Simulation summary

Ti4W6O25 (I-4) / r2SCAN+U / shear modulus: 78 GPa / Young's modulus: 203 GPa